Computed values

gas-phase dissociative ionization e⁻ + InH2(OMe) → InH(OMe) + H⁺ + 2 e⁻ by r2SCAN-D4//ωB97X-D3(BJ) (remark: not checked against measurements) → thermochemical threshold energy at 0 K 16.41 eV
H transfer from HCOOH* to iPr-amd* to form HiPr-amd* and HCOO* on Cu(111), HiPr-amd: N,N'-diisopropylacetamidine, iPr-amd: N,N'-diisopropylacetamidinate by optB88-vdW//rev-vdW-DF2 (remark: not checked against measurements) → reaction energy (each species adsorbed separately) -0.61 eV
cubic MgO (space group No. 225), point defect Fe_Mg, charge state +1, 5 unpaired electrons, free-carrier scattering neglected, defect concentration 1 × 10²⁰ cm⁻³ by HSE06 (partly with r2SCAN force constants) + T-matrix and Boltzmann transport (remark: the same calculation in r2SCAN missed its lab check on dopants that give free carriers; the defect's scattering is probably a little low; leaves out scattering by the defect's spin or reorientation) → lattice thermal conductivity at 200 K 71.2 W/(m K), lattice thermal conductivity at 400 K 34.9 W/(m K), lattice thermal conductivity at 600 K 22.4 W/(m K)
gaseous Sb(CF3)3⁻, doublet, anion of: tris(trifluoromethyl)antimony by ωB97X-D3(BJ) → zero-point energy 1.062 eV
the gas-phase ion-pair formation e⁻ + FeOCl → FeCl⁺ + O⁻ + e⁻ by r2SCAN-D4//ωB97X-D3(BJ) (remark: not checked against measurements; a ground state's spin is unsure) → thermochemical threshold energy at 0 K 11.57 eV
B20 CoSi (space group No. 198), point defect V_Co by RPBE (remark: not checked against measurements) → lowest principal value of the elastic dipole (positive if it expands the crystal) -4.2 eV, middle principal value of the elastic dipole (positive if it expands the crystal) -4.2 eV, highest principal value of the elastic dipole (positive if it expands the crystal) -3.3 eV
a-In–Ga–Zn–O with cation ratio In:Ga:Zn = 3:2:1, O atom (bonded to 1 In, 1 Ga and 1 Zn; to 2 In, 1 Ga and 1 Zn without the defect; 2.34 Å from the defect) at an O vacancy holding one H (charge +1; as H on metal; the missing O was bonded to 3 In and 1 Ga; nearest metals Ga at 2.1 Å, In at 2.2 Å, In at 2.3 Å, In at 2.6 Å and Zn at 3.6 Å) by DFT-r2SCAN (remark: such values missed their lab check; a learned potential made the glass) → quadrupole coupling C_Q of ¹⁷O 5.67 MHz, field-gradient asymmetry η 0.48
reaction Sc(CH3)Cp2* + H* → ScCp2* + CH4* on Al/Sc-terminated Al3Sc(111) by harmonic transition-state theory on rev-vdW-DF2 (remark: this method missed its lab check on barriers; the barrier may be far too high, as the path may not begin at the reactant's lowest pose) → log10 of the forward rate constant in s⁻¹ (200 °C, per site at unit coverages) -1.0, log10 of the forward rate constant in s⁻¹ (300 °C, per site at unit coverages) 1.7, log10 of the forward rate constant in s⁻¹ (400 °C, per site at unit coverages) 3.6, log10 of the backward rate constant in s⁻¹ (300 °C, per site at unit coverages) -2.1
rutile SnO2 (space group No. 136), point defect Ti_Sn, optimal growth conditions for doping, Ti at -4.39 eV and Sn at 0 eV on a chemical-potential scale where the pure elements are 0 by r2SCAN with HSE06 band edges (remark: not checked against measurements) → formation energy with Fermi level at valence band top (charge +2) 0.20 eV, formation energy with Fermi level at valence band top (charge 0) 0.38 eV, formation energy with Fermi level in mid gap 0.38 eV
bare Ru(0001), reaction [C6H17N2Si]* + RuCp2 → C5H5* + [C6H17N2Si]Ru(C5H5)* (RuCp2 = bis(cyclopentadienyl)ruthenium) at a full inhibitor layer of bis(dimethylamino)dimethylsilane (bound by SiMe2(NMe2)2 → SiC6H17N2* + ½ H2; 1.9 per nm²), 1.57 nm² cell by r2SCAN+rVV10 (remark: an unconfirmed saddle) → Bader charge of the reacting N atom at the transition state -1.48 e
the gas-phase ion-pair formation e⁻ + BH2(CO) → BH2⁻ + CO⁺ + e⁻ by B2GP-PLYP-D3(BJ)//ωB97X-D3(BJ) (remark: not checked against measurements; a ground state's spin is unsure) → thermochemical threshold energy at 0 K 16.09 eV
a-InZnO (In:Zn = 1:5), O atom (bonded to 4 Zn; 3.02 Å from the defect) at an O vacancy (charge 0; the missing O was bonded to 1 In and 3 Zn; nearest metals Zn at 1.7 Å, Zn at 1.8 Å, Zn at 2.1 Å, In at 2.2 Å and Zn at 2.9 Å) by DFT-r2SCAN (remark: not checked against measurements; a learned potential made the glass; it may ionize in a larger cell; with the core hole its sign may differ) → initial-state O 1s binding-energy shift (relative to its element's mean in the defect-free film) -0.02 eV, initial-state O 1s binding-energy shift (relative to the same atom without the defect) 0.03 eV
gas-phase dissociation Al(iPr)Cl → AlCl + iPr by B2GP-PLYP-D3(BJ)//ωB97X-D3(BJ) (remark: not checked against measurements) → bond dissociation energy at 0 K 1.06 eV
a-SiO2 with a surface OH coverage of 4.1 per nm², reaction O-H* + MoOCl4 → O-MoOCl3* + HCl at a full inhibitor layer of bis(dimethylamino)dimethylsilane (bound by SiMe2(NMe2)2 + H* → SiC4H12N* + C2H7N; 2.1 per nm²), 1.45 nm² periodic slab model by HSE06-D3(BJ)//r2SCAN+rVV10 (remark: not checked against measurements; its electronic state is in doubt; one patch of a glass that a learned potential made; the slab has a lower form) → transition-state energy (relative to the separated reactants) 0.57 eV, shift of the transition-state energy by the inhibitor (inhibited less uninhibited surface, each at its best site) 0.98 eV, reaction energy (from the separated reactants to the adsorbed products) 0.35 eV
reaction of [Pb(H2O)6]²⁺ with C3H2O4²⁻ in water to give [Pb(C3H2O4)(H2O)3] and 3 H2O, ligand, in any protonation state: malonate by ωB97M-V/C-PCM//B3LYP-D4 with no outer waters (remark: the same calculation in ωB97M-V/SMD missed its lab check) → log10 of the binding constant at 25 °C 18.1
unmodified molybdenum (110), ordered monolayer of the phosphonic acid C8H19O3P (R-PO(OH)2 → RPO3H* + ½ H2, R = octyl), 3.58 molecules/nm², 1 per cell by BEEF-vdW on rev-vdW-DF2 geometries (remark: not checked against measurements) → reaction energy per molecule (from the uncoated surface and the gas, negative if favourable) -2.80 eV, work function of the uncoated surface 4.79 eV